First-principles data

Formula  Space group  Case  Method  Remark  Result  measured
ZrTiSi$_2$  Pmc2$_1$  (010) face, film thickness 15.4 Å  PET-OMat-S (machine-learned potential)  -  surface energy 2.1 J/m2  -
fluorite-type CoSi$_2$  Fm$\bar{3}$m  Ni atom occupying a Co lattice site (Ni$_\text{Co}$), 1/8 substitution  DFT-LDA  -  lattice constant a 5.291 Å; mean distance from the doped site to its 8 nearest neighbours 2.316 Å; change in volume per atom 0.243 %  -
GaAl$_2$N$_3$  P6$_3$mc  Ge atom occupying a Ga lattice site (Ge$_\text{Ga}$), 1/8 substitution  DFT (PBE)  doubtful  substitution energy 2.6 eV  -
In2B  Pnnm  (001) surface, 7.6 Å film  DFT (PBE)  -  mean distance to the nearest neighbour 2.302 Å; distance between the film's outermost nuclei 5.662 Å; shortest distance between two atoms 2.278 Å  -
Nb$_2$W$_2$SSe$_7$  Pm  Br atom occupying a Se lattice site (Br$_\text{Se}$) (site 7 of 7), 1/14 substitution  optB88-vdW  doubtful: it includes the strain energy of another functional's geometry  substitution energy -0.9 eV  -
hcp Ag  P63/mmc  (0001) surface, 14.1 Å film  RPBE  doubtful: it includes the strain energy of another functional's geometry  surface energy 0.6 J/m2  Ag (Fm-3m): mean surface energy = 1.14 J/m² (crystal-vapor)
LaPd$_2$In  P6$_3$/mmc  (10$\bar{1}$0) face, film thickness 4.0 Å  DFT (PBEsol)  -  surface energy 1.4 J/m2  -
Mg$_2$SnO$_4$  Pbam  (100) face, film thickness 10.4 Å  HSE06 hybrid DFT  -  theoretical band gap 3.3 eV  -
AgSn$_2$  Fm$\bar{3}$m  (111) face, film thickness 3.9 Å  optB86b-vdW  doubtful  density of states within about 0.2 eV of the Fermi level 0.587 states/eV per atom  -
Al$_3$PAs$_2$  I$\bar{4}$m2  Sn atom occupying an Al lattice site (Sn$_\text{Al}$) (next to 4 As), 1/15 substitution  r2SCAN meta-GGA  -  lattice constant a 3.969 Å; lattice constant c 16.96 Å; mean distance from the doped site to its 4 nearest neighbours 2.599 Å; change in volume per atom 1.071 %  -
CuAl$_7$  Pmmm  (110) face, film thickness 4.6 Å  EAM (force field)  -  surface energy 1.0 J/m2  -
WMoTe4  Pmma  -  rev-vdW-DF2  -  lattice constant a 14.09 Å; lattice constant b 3.536 Å; lattice constant c 6.125 Å; density 8.604 g/cm³; mean distance to the nearest neighbour 2.733 Å; mean spacing of the layers 7.042 Å  -
In$_5$AlN$_6$  P31m  -  HSE06@PBE  -  theoretical smallest direct gap 1.213 eV  -
GeSiO$_4$  Cmmm  (100) face, film thickness 6.1 Å  HSE06@PBE  -  theoretical band gap 5.2 eV  -
CdZnO$_2$  P4/mmm  (110) face, film thickness 9.1 Å  MACE-MPA-0 (machine-learned potential)  -  surface energy 0.4 J/m2  -
Cr  Im$\bar{3}$m  (110) face, film thickness 4.0 Å  DFT (PBE)  doubtful  density of states within about 0.2 eV of the Fermi level 1.237 states/eV per atom  -
FeB-type TiB  -  (001) face, film thickness 4.5 Å  DFT (PBE)  -  density of states within about 0.2 eV of the Fermi level 0.992 states/eV per atom  -
GaS  -  neutral vacant Ga site (Vac$_\text{Ga}$) in a sheet, 36-atom supercell, S-rich conditions  DFT-LDA  doubtful: it includes the strain energy of another functional's geometry  formation energy 2.2 eV  -
Pd$_3$Ru$_2$PtSi$_3$  Amm2  -  MACE-MPA-0 (machine-learned potential)  -  elastic Debye temperature 335.4 K  -
Ta$_2$O$_5$  Cmmm  H atom occupying an O lattice site (H$_\text{O}$) (site 1 of 3), 1/20 substitution  SevenNet-l3i5 (machine-learned potential)  -  substitution energy 4.4 eV  -
Si2GeSn  P-4m2  Sb substituting for Sn, under +2% of biaxial strain in the (001) plane, 1 in 8  DFT (PBEsol)  -  substitution energy 0.6 eV  -
Bi$_2$Sb$_2$S$_3$Te$_3$  C2/m  -  revTPSS  doubtful: it includes the strain energy of another functional's geometry  formation energy -0.2 eV/atom  -
YScAl$_2$N$_4$  P2/m  Zn atom occupying an Al lattice site (Zn$_\text{Al}$) (site 1 of 2), 1/8 substitution  DFT-LDA  -  substitution energy 3.6 eV  -
HgZn$_5$S$_3$Se$_3$  P3m1  Al atom occupying a Zn lattice site (Al$_\text{Zn}$) (site 1 of 5), 1/15 substitution  PET-MAD-S 1.6+D3(BJ) (machine-learned potential)  -  substitution energy -0.1 eV  -
diamond cubic Si  Fd-3m  (001) surface, 8.2 Å film, hydrogen-capped  HSE06@PBE  -  theoretical smallest direct gap 2.164 eV  bulk Si (Fd-3m): smallest direct gap = 3.37 eV (298 K)
LiH$_2$N  C2  neutral vacant Li site (Vac$_\text{Li}$) (4-fold site), 32-atom host supercell, chemical potentials taken from the elemental phases  PET-OMat-S+D3(BJ) (machine-learned potential)  -  formation energy 3.2 eV  -
B1 RbCl  -  -  PBE+D3  -  hole mass (harmonic mean over directions) 1.832 m_e  -
MgP$_2$SnS$_6$  -  Si atom occupying a P lattice site (Si$_\text{P}$) in a sheet, 1/6 substitution  SevenNet-l3i5 (machine-learned potential)  -  substitution energy -0.9 eV  -
Zr$_2$TiSiO$_8$  I$\bar{4}$m2  -  MS2  doubtful: it includes the strain energy of another functional's geometry  formation energy -3.2 eV/atom  -
TaWMo  Fmm2  -  PET-OMat-S (machine-learned potential)  -  formation energy -0.1 eV/atom  -
SrBaIrO4  I4mm  -  DFT (PBE)  -  volume 15 Å³/atom  -
Sb2Te3  R-3m  sheet, 2 layers  PBEsol+D3(BJ)  -  electron affinity 4.4 eV  -